[r²SCAN] rhombohedral BaZn3(CO3)4 (R32, no. 155): principal EFG component Vzz at the Ba site = -11.9 ×10²¹ V/m², asymmetry parameter η of the Ba EFG tensor = 0.00, size of the Ba NMR quadrupolar coupling CQ = 67.9 MHz, highest zero-field quadrupole resonance frequency of the Ba nuclei = 34.0 MHz, principal EFG component Vzz at the Zn site = 1.35 ×10²¹ V/m², asymmetry parameter η of the Zn EFG tensor = 0.26
[r²SCAN] monoclinic Ca8SnGe2 (C2/m, no. 12): resistivity–mean free path product along the worst axis = 102 ×10⁻¹⁶ Ω m², current spin polarization = 13 %
[r²SCAN] tetragonal Y4AgAl (P4/mmm, no. 123): principal EFG component Vzz at the Ag site = -2.97 ×10²¹ V/m², asymmetry parameter η of the Ag EFG tensor = 0.00, principal EFG component Vzz at the Al site = -0.99 ×10²¹ V/m², asymmetry parameter η of the Al EFG tensor = 0.00, size of the Al NMR quadrupolar coupling CQ = 3.50 MHz, highest zero-field quadrupole resonance frequency of the Al nuclei = 1.05 MHz
[r²SCAN+rVV10 shifted to the HSE06 gap] Sr2MgBi2 (Cmc21): n (E ∥ a, λ = 589 nm) = 4.33, b-axis refractive index at 589 nm = 4.15, real part of the refractive index for E ∥ c at 589 nm = 4.00
[r²SCAN] tetragonal FeNi6Au (P4/mmm, no. 123): closest Fe–Ni contact distance = 2.46 angstrom, nearest-neighbour spacing d(Ni–Ni) = 2.46 angstrom, closest Ni–Au contact distance = 2.54 angstrom
[r²SCAN] orthorhombic LaRh2Ga5 (Immm, no. 71): 5d-projected local density of states at the Fermi level per eV per lanthanum atom = 0.45, 4f-projected local density of states at the Fermi level per eV per lanthanum atom = 0.11, 4d-projected local density of states at the Fermi level per eV per rhodium atom = 0.45, 4s-projected local density of states at the Fermi level per eV per gallium atom = 0.034, 4p-projected local density of states at the Fermi level per eV per gallium atom = 0.27
[r²SCAN+U+rVV10] monoclinic Fe2AlCl8 (C2/m, no. 12): avg. Bader vol. (Fe) = 12.0 Å³, avg. Bader vol. (Al) = 4.2 Å³, avg. Bader vol. (Cl) = 30.5 Å³
[r²SCAN] monoclinic Ta4Nb4Mo3 (C2/m, no. 12): Ta 5d PDOS per atom integrated over occupied states = 3.9, occupied Ta 5d band center relative to the Fermi level = -1.85 eV, Nb 4d PDOS per atom integrated over occupied states = 4.3, occupied Nb 4d band center relative to the Fermi level = -1.89 eV, Mo 4d PDOS per atom integrated over occupied states = 5.3, occupied Mo 4d band center relative to the Fermi level = -2.00 eV
[r²SCAN+rVV10] rhombohedral ZnIn2S4 (R3m): electron band mass = 0.19 m0
[r²SCAN] monoclinic SrI2·2H2O (C2/c, no. 15): conduction-band density-of-states effective mass = 0.29 m0, effective conduction band density of states (300 K) = 4e+18 cm^-3, energy distance from the lowest conduction band to the next = 0.90 eV, hole mass = 0.98 m0, valence band DOS mass = 2.4 m0, effective density of states at the valence band edge at 300 K = 9.3e+19 cm^-3
[r²SCAN+rVV10] neptunocene (C16H16Np): site-projected magnetic moment of Np = 3.03 μ_B
[r²SCAN+rVV10] tetragonal Ba2Au3GaSb4 (P-4m2, no. 115): lightness (L*) = 76, a* (CIELAB colour) = -2, b* coordinate in CIELAB colour space = 1, C* value in CIELAB color space = 2